TiSi2(001) (Strukturbericht C54, clean surface), N atom (bonded to 2 H and C, and to Ti of the surface) of intact adsorbed aniline, coverage = 0.64/nm2 / RPBE ΔSCF on r²SCAN+rVV10 geometries (remark: its lab check passed, but had no case like this; the thin slab distorts; the surface is metastable, as it has a lower form; a bond of the surface opens) / core-level N 1s binding energy (from the Fermi level, calibrated to one measured line) 400.85 eV
the aqueous cleavage of the Si-N bond of Si(NHSiH3)2F-NHSiH3 (a cluster model of silicon nitride) by OH⁻ with N(CH3)4⁺, 3 further explicit waters, etchant at 1 mol/L, its parts already together, associative path / ωB97M-V/C-PCM//B3LYP-D4 (remark: this method missed its lab check; the change with temperature is unreliable; ωB97M-V's Si-N barriers are far below those from measured etch rates) / log10 of the Eyring rate per bond in s⁻¹ (80 °C, 1 mol/L of preassociated etchant) 4.5